DFT results

LC-ωPBE-D3(BJ)/SMD//B3LYP-D4 gives the aqueous cleavage of the Si-O bond of SiF3-OB(OH)3⁻ (a cluster model of borosilicate glass) by water (helped by H3PO4) (microsolvated by 3 extra waters, 1 mol/L etchant, associative route) (remark: this method missed its lab check) a G(reactant complex) − G(separated reactants) at 25 °C of -1.2 kJ mol⁻¹, a free energy of the Si–O bond-forming transition state TS1 relative to the isolated reactants at 25 °C of 23.8 kJ mol⁻¹, a ΔG(INT1, adduct) at 25 °C relative to separated reactants of 8.7 kJ mol⁻¹, a Gibbs free energy of the second transition state (H transfer) relative to the separated reactants at 25 °C of 20.0 kJ mol⁻¹, a free energy of intermediate 2 (an adduct) with respect to the isolated reactants at 25 °C of -3.1 kJ mol⁻¹ and a free energy of the H-transfer transition state TS3 relative to the isolated reactants at 25 °C of 5.6 kJ mol⁻¹. LC-ωPBE-D3(BJ)/SMD//B3LYP-D4 predicts that the aqueous cleavage of the Si-Si bond of Si(SiH3)F2-SiH3 (a cluster model of silicon) by water (3 further explicit waters, in pure water, associative path) (remark: this method missed its lab check) has a G(reactant complex) − G(separated reactants) at 25 °C of 19.7 kJ mol⁻¹, a Gibbs activation energy ΔG‡ of TS1 measured from the separate reactants (2 H transfers with formation of the Si-O bond, 25 °C) of 46.0 kJ mol⁻¹, a ΔG(INT1, adduct) at 25 °C relative to separated reactants of 26.4 kJ mol⁻¹, a Gibbs free energy ΔG at 25 °C of the second transition state, in which the Si–Si bond breaks, referenced to infinitely separated reactants of 90.7 kJ mol⁻¹, a free energy of intermediate 2, with the bond cleaved and a new group on the centre, relative to the isolated reactants at 25 °C of 77.2 kJ mol⁻¹ and a G(product complex) − G(separated reactants) at 25 °C of -94.2 kJ mol⁻¹. ωB97M-V/C-PCM//B3LYP-D4 predicts that the breaking of the Ti-O bond in a cluster model of TiO2, Ti(OH)2F-OTi(OH)3, by HF with H3O⁺ participation in the aqueous phase (microsolvated by 3 additional H2O, c(preassociated etchant) = 1 mol/L, entering ligand first adds to the metal center) (remark: this method missed its lab check; includes the metal's uptake of water; the metal may hold too few waters; forms with a further bridge, which can be much lower, were left out) has a G(reactant complex) − G(separated reactants) at 25 °C of 10.7 kJ mol⁻¹, a Gibbs free energy at 25 °C of intermediate Int1 (after the metal binds a new ligand other than water, before bond cleavage) referenced to the infinitely separated reactants of -83.4 kJ mol⁻¹, a Gibbs free energy of the second transition state (H transfer) relative to the separated reactants at 25 °C of -36.4 kJ mol⁻¹, a G_rel of intermediate 2 after coordination of a new non-water ligand to the metal and before bond cleavage (25 °C, reference: separated reactants) of -51.3 kJ mol⁻¹, a TS3 free energy vs. free reactants (Ti-O bond rupture, 25 °C) of -14.6 kJ mol⁻¹ and a G(product complex) − G(separated reactants) at 25 °C of -44.9 kJ mol⁻¹. ωB97M-V/C-PCM//B3LYP-D4 gives the hydrolysis of the Si–O bond of SiF3-OH in aqueous solution (3 additional explicit water molecules, pure water, associative mechanism) (remark: this method missed its lab check) a G(reactant complex) − G(separated reactants) at 25 °C of 14.9 kJ mol⁻¹, a free energy of the Si–O bond-forming transition state TS1 relative to the isolated reactants at 25 °C of 16.8 kJ mol⁻¹, a ΔG(INT1, adduct) at 25 °C relative to separated reactants of 14.3 kJ mol⁻¹, a free energy of intermediate 2 (an adduct) with respect to the isolated reactants at 25 °C of 20.0 kJ mol⁻¹, a free energy of the H-transfer transition state TS3 relative to the isolated reactants at 25 °C of 19.6 kJ mol⁻¹ and a G(INT3, adduct) − G(separated reactants) at 25 °C of 17.6 kJ mol⁻¹. LC-ωPBE-D3(BJ)/SMD//B3LYP-D4 predicts that the H3O⁺-promoted hydrolysis of the Si–N bond of the Si3N4 model cluster Si(NH2)F2-NH2 in water (microsolvated by 3 extra waters, 1 mol/L etchant, associative route) (remark: this method missed its lab check) has a G(reactant complex) − G(separated reactants) at 25 °C of 32.7 kJ mol⁻¹, a ΔG(INT1, adduct) at 25 °C relative to separated reactants of -14.8 kJ mol⁻¹, a Gibbs free energy of the second transition state (H transfer) relative to the separated reactants at 25 °C of -18.2 kJ mol⁻¹, a free energy of intermediate 2 (an adduct) with respect to the isolated reactants at 25 °C of -25.5 kJ mol⁻¹, a G(INT3, adduct) − G(separated reactants) at 25 °C of -26.6 kJ mol⁻¹ and a free energy of the adduct INT4 relative to the isolated reactants at 25 °C of -69.1 kJ mol⁻¹. ωB97M-V/C-PCM//B3LYP-D4 gives the wet-etch step in which HF in water breaks the Si-H bond of Si(OH)2F-H (microsolvated by 3 extra waters, 1 mol/L etchant, associative route) (remark: this method missed its lab check) a G(reactant complex) − G(separated reactants) at 25 °C of 19.4 kJ mol⁻¹, a Gibbs activation energy ΔG‡ of TS1 measured from the separate reactants (2 H transfers with formation of the Si-F bond, 25 °C) of 37.9 kJ mol⁻¹, a Gibbs free energy of the intermediate (adduct) relative to the separated reactants at 25 °C of 29.5 kJ mol⁻¹, a Gibbs free energy ΔG at 25 °C of the second transition state, in which the Si–H bond breaks and hydrogen is transferred, referenced to infinitely separated reactants of 75.7 kJ mol⁻¹ and a G(product complex) − G(separated reactants) at 25 °C of -79.6 kJ mol⁻¹. ωB97M-V/C-PCM//B3LYP-D4 predicts that the aqueous Al(OH)F(H2O)-OAl(OH)2(H2O) + HF reaction (Al–O cleavage, Al2O3 cluster model) (3 extra explicit H2O, [etchant] = 1 M, incoming ligand coordinates to the metal first) (remark: this method missed its lab check; includes the metal's uptake of water; the metal may hold too few waters; forms with a further bridge, which can be much lower, were left out) has a G(reactant complex) − G(separated reactants) at 25 °C of -51.3 kJ mol⁻¹, a ΔG_TS1 referenced to the separate reactants (Al–F bond making and H transfer, T = 25 °C) of 6.4 kJ mol⁻¹, a ΔG(separated reactants → intermediate) at 25 °C, with the bond still intact and a new ligand other than water on the metal of -88.6 kJ mol⁻¹, a G_rel(TS2) at 25 °C (Al–O bond rupture, isolated reactants = 0) of -33.6 kJ mol⁻¹ and a G(product complex) − G(separated reactants) at 25 °C of -70.1 kJ mol⁻¹. ωB97M-V/C-PCM//B3LYP-D4 predicts that the aqueous oxidation of the Si-Si bond of SiH(OSiH3)2-SiH3 (a cluster model of silicon's native oxide) by H2O2 (3 further explicit waters, etchant at 1 mol/L, multistep oxidation) (remark: this method missed its lab check) has a G(reactant complex) − G(separated reactants) at 25 °C of 36.4 kJ mol⁻¹, a Gibbs free energy of the intermediate (adduct) relative to the separated reactants at 25 °C of 75.9 kJ mol⁻¹, a Gibbs free energy of TS2 (Si–O formation, Si–Si and O–O cleavage, H transfer) relative to the separated reactants at 25 °C of 110.1 kJ mol⁻¹ and a G(product complex) − G(separated reactants) at 25 °C of -519.8 kJ mol⁻¹.